{"formula": "beta-As2Te3", "sg": "R-3m", "xc": "r2SCAN+rVV10", "net magnetic moment [μB/atom]": 0.00}
{"formula": "MnRu₃", "sg": "P6₃/mmc, No. 194", "case": "(101̄3) surface", "xc": "r²SCAN", "surface energy [J/m2]": 2.72}
{"formula": "Mo₈ClF₄₇", "sg": "I4mm, No. 107", "case": "(111) surface", "xc": "r2SCAN+rVV10", "surface energy [J/m2]": 0.04}
{"formula": "BaY2O4", "sg": "Pnma", "xc": "HSE", "least vertical distance from the electrons' band to the next, near its edge, in HSE06, up to 5 eV [eV]": 0.44}
{"formula": "Cs₃BP₂", "sg": "C2/c, No. 15", "case": "(111̄) surface", "xc": "r²SCAN", "surface energy [J/m2]": 0.17}
{"formula": "BiSb3S6", "sg": "Pmc21", "xc": "r2SCAN+rVV10", "bulk modulus [GPa]": 32}
{"formula": "CdGa₄Sb₄S", "sg": "Cm, No. 8", "xc": "HSE06+D3", "volume [Å³/atom]": 27.0}
{"formula": "Nb₂B₃", "sg": "Cmcm, No. 63", "xc": "r2SCAN+rVV10", "volume [Å³/atom]": 10.0}
{"formula": "BaP₈", "sg": "P1̄, No. 2", "xc": "r2SCAN+rVV10", "density [g/cm³]": 3.22, "energy above competing phases [meV/atom]": -3, "cohesive energy [eV/atom]": 3.81}
{"formula": "La2CuInW4O16", "sg": "P1", "xc": "HSE", "calculated least direct gap [eV]": 2.76, "calculated band gap with spin-orbit coupling [eV]": 2.65, "density [g/cm³]": 6.95, "energy above competing phases [meV/atom]": 74}
{"formula": "PrIr₃B₂", "sg": "P6/mmm, No. 191", "xc": "r²SCAN", "remark": "4f moments left out", "net magnetic moment [μB/atom]": 0.00}
{"formula": "CrNi₁₅Sb₄", "sg": "P4/mmm, No. 123", "case": "(115) surface", "xc": "r²SCAN", "adsorption energy of H by r2SCAN [eV]": -0.90, "adsorption energy of CO by r2SCAN [eV]": -2.144, "adsorption energy of H less that of CO by r2SCAN [eV]": 1.25}
{"formula": "scheelite-type yttrium orthovanadate", "case": "S at an interstitial site", "xc": "r²SCAN", "volume that one added S atom takes up [Å³]": 20.7, "change of the cell's net moment with one S atom added [μB]": 2}
{"formula": "c-hafnium(IV) nitride", "xc": "r²SCAN", "density [g/cm³]": 13.02, "energy above competing phases [meV/atom]": 87, "cohesive energy [eV/atom]": 7.25, "measured": "density = 13.06 g/cm³ (cubic (c-Hf3N4))"}
{"formula": "Be₂Sn₂AsP₃", "sg": "C2, No. 5", "case": "Zn at an interstitial site", "xc": "the study of a defect in HSE06 (with r2SCAN's lattice and size correction)", "defect's donor level by HSE06, below the conduction-band bottom [eV]": 0.32, "defect's deepest level by HSE06, from the nearer band edge [eV]": 0.64}
{"formula": "Sr₃In₂UO₉", "sg": "P2₁/c, No. 14", "case": "(001) surface", "xc": "the study of adsorption in HSE06+D4 (starting from r2SCAN's structures)", "adsorption energy of H by HSE06+D4 [eV]": -1.11}